rev-vdW-DF2 gives the band of the in-plane vibration of H bonded to three Co (the lower in wavenumber of 2 such; one mode per cell) at the reacting site after the step EtSH → SEt* + H* (EtSH dissociates at a bond to H) on Co(0001) with no preadsorbed species (cell covering 0.8 square nanometres) (remark: not checked against measurements; the product may have lower forms) an infrared intensity per cell for polarization perpendicular to the surface of 0.0 km/mol.
PBEsol (partly with r2SCAN force constants) + T-matrix and Boltzmann transport gives Ru_{B} in zinc-blende BP (F4̄3m, No. 216) (q = +1, defect density 1×10²⁰ cm⁻³, without phonon-carrier scattering) (remark: the same calculation in r2SCAN missed its lab check on dopants that give free carriers; from a small supercell, whose images affect the defect strongly) a lattice thermal conductivity κL at room temperature in the mass-only approximation for defect scattering of 148 W m-1 K-1 and a lattice thermal conductivity at room temperature with defect scattering from force-constant changes only of 277 W m-1 K-1.
one-shot HSE06 on r2SCAN+rVV10 orbitals and geometries predicts that a free-standing (111) slab of polar orthorhombic (Pca21) HfO₂ with 5 cation layers (polarization along c, HCl adsorbed on both sides, 1 per side per 45 Å² surface cell) (remark: this method missed its lab check; sensitive to the arrangement of H; the k-mesh can miss a band edge) has an ionization energy (IE) from the bulk VBM at the face with positive polarization charge of 7.62 eV and a depth of the bulk valence band maximum below the vacuum level of the negative polar face of 9.98 eV.
r2SCAN+rVV10 predicts that vacancy-compensated Mg-doped HfO₂ in the antipolar Pbca structure, 3.12% Mg on cation sites, 1.56% V_O on O sites (film constrained in plane to the (111) net of the polar phase, biaxially strained by -1%, own lowest-energy orientation, alloy modeled by one Hf₃₁MgO₆₃ SQS) has an ECN of Mg of 5.9, an average length of bonds to Mg of 2.118 Å, an ECN of Hf of 6.8, an average length of bonds to Hf of 2.125 Å, an ECN of O of 3.4 and an average length of bonds to O of 2.124 Å.
r2SCAN+rVV10 predicts that the reaction Al-O + HF → Al-F + H-O of one molecule with one Al-O bond in amorphous Al₂SiO₅ network (at one 1.72 Å bond selected for a low transition-state energy, attacked Al coordinated by 4 O, leaving O by 1 Si and 1 Al, Al–O–Si angle 156°) (remark: this method missed its lab check on reaction energies; a learned potential made the glass; other bonds change too; the search is unsure in glasses with a metal; the molecule splits at another bond first; the attacked bond doesn't fully break) has an E(product) − E(empty glass) − E(free molecule) of -1.52 eV.
B2GP-PLYP-D3(BJ)//ωB97X-D3(BJ) predicts that gaseous MoMe(CO)2 (name: dicarbonyl(methyl)molybdenum) (remark: not checked against measurements) has an ionization energy without geometry relaxation of 7.62 eV, an AIE of 7.34 eV and a vertical EA of 1.50 eV.
r²SCAN predicts that an O atom (bonded to 1 In, 1 Ga and 2 Zn; to 2 In, 1 Ga and 1 Zn without the defect; 3.90 Å from the defect) at an O vacancy holding two H (charge +2; as one H on metal and a hydroxyl; the missing O was bonded to 3 In; nearest metals In at 2.0 Å, In at 2.1 Å, In at 2.3 Å, Zn at 3.1 Å and In at 3.2 Å) in amorphous InGaZnO4 (remark: such values missed their lab check; a learned potential made the glass) has a ¹⁷O quadrupole coupling C_Q (eQV_zz/h) of -3.82 MHz and a quadrupolar asymmetry parameter ηQ of 0.54.
r2SCAN+rVV10 predicts that the initially clean, siloxane-terminated α-quartz SiO₂(0001) surface after adsorption of 2.8 HCl molecules per nm² (simulation cell with a 1.44 nm² cross-section parallel to the surface) (remark: a rebuilt layer, which a real surface needn't reach; from a provisional projection) has a ⟨ICOHP⟩ of intact Si–O back bonds before modification (lifted surface Si bearing 1 added Cl) of -9.12 eV and a mean ICOHP of unbroken Si–O backbonds after surface modification (lifted surface Si bound to 1 added Cl) of -8.83 eV.
ωB97X-D3(BJ) predicts that gaseous MoSF4 (name: tetrafluorosulfidomolybdenum) has a zero-point energy of 0.317 eV, a lowest harmonic vibrational wavenumber of 124 cm^-1 and a maximum harmonic vibrational wavenumber of 726 cm^-1.
harmonic transition-state theory on optB88-vdW//rev-vdW-DF2 predicts that Al(CH₂CHCH₂)I(ads) → Al(CH₂CHCH₂)(ads) + I(ads) on CoAl(110) with mixed Al/Co termination (remark: the same calculation in rev-vdW-DF2 missed its lab check on barriers) has a log10 of the rate constant of the forward reaction in s⁻¹ at 200 °C of 11.2, a log10 of the rate constant of the forward reaction in s⁻¹ at 300 °C of 11.4, a log10 of the rate constant of the forward reaction in s⁻¹ at 400 °C of 11.5 and a log10 kb (s⁻¹ per site, unit coverages) at 300 °C of 8.4.
HISS predicts that N-doped amorphous In-Zn-O (one N_O, In:Zn = 1:3) (site mean) (remark: a learned potential made the glass; not checked against measurements, and a related check on crystals missed; the sites that gave a value needn't be typical) has a reaction energy Er for occupying the vacant O site from ½N₂ (charge state going from 0 to -1, electron chemical potential at the CBM, negative if downhill) of -0.08 eV and a reaction energy Er for occupying the vacant O site from ½N₂ (charge state going from +2 to -1, electron chemical potential at the CBM, negative if downhill) of -0.30 eV.
rev-vdW-DF2//r2SCAN+rVV10 gives the reaction AsH2C(CH3)3(g) → AsHC(CH3)3* + H* (dissociative adsorption; AsHC(CH3)3 goes to the Ga atom and H to the As atom) at a threefold atom at the trench's edge and the dimer atom that it bears (bare Ga and bare As) on clean GaAs(001)-β2(2×4) (cell cross-section 2.55 nm² parallel to the surface) (remark: not checked against measurements) a binding energy before reaction (negative if bound) of -0.94 eV and a reaction energy ΔE, separated reactants → product of -0.70 eV.
harmonic transition-state theory on r2SCAN+rVV10//rev-vdW-DF2 gives the reaction TiCpCl3* → TiCl3* + (Cp)* on Si-terminated C54-TiSi2(111) precovered with 8.8 Cl per nm² (1.36 nm² cell) (remark: the same calculation in rev-vdW-DF2 missed its lab check on clean surfaces' barriers; the surface itself rearranges; counts from the reactant's rearranged layer; the top may be too high, as its layer is in a higher form than the reactant's; the search may have missed a lower arrangement of the layer; may include a further rebuilding of the surface; a lower path may have been missed; only an estimate, as no saddle converged; may be too fast, as any rise to the separated fragments isn't counted) a log10 of the reactive uptake coefficient at 300 °C, excluding site blocking by the layer of -33.7.
r²SCAN gives an In atom (bonded to 5 O; 3.46 Å from the defect) at interstitial H (charge +1; as a hydroxyl; nearest metals Zn at 2.4 Å, Zn at 2.5 Å, In at 2.8 Å, Ga at 3.0 Å and In at 3.1 Å) in amorphous phase of In-Ga-Zn-O with 2:1:2 cation stoichiometry (remark: not checked against measurements; a learned potential made the glass; without the cell's charged background, about 0.2 eV higher per unit of positive charge; with the core hole its sign may differ) an initial-state In 1s core-level binding energy shift relative to the In average in the defect-free film of 0.18 eV and an initial-state In 1s core-level shift (CLS) from the same atom's binding energy in the pristine structure of -0.02 eV.
r2SCAN molecular dynamics predicts that one impact of a neutral 6.8 eV Xe atom on bare Pt(111) (incident at 30° from the normal, on a line that passes 1.00 Å from Pt at the top and 1.90 Å from Pt at the top, slab at 0 K, depths below the host's highest atom, negative above it) (remark: one trajectory, not a mean) has a slab kinetic energy at 1.3 fs of 0.00 eV, a slab kinetic energy at 24 fs of 0.00 eV, a slab kinetic energy at 44.4 fs of 0.00 eV, a slab kinetic energy at 64.9 fs of 0.00 eV, a slab kinetic energy at 86.4 fs of 0.06 eV and a slab kinetic energy at 107.2 fs of 1.00 eV.
r²SCAN predicts that hexagonal wurtzite AlN containing scandium on 16.7% of cation sites, arranged as whole columns along [0001] (variable-cell relaxation to zero stress, Al₄₀Sc₈N₄₈ supercell) has a static dielectric constant perpendicular to c at fixed strain of 8.71 and a static dielectric constant along c at fixed strain of 11.03.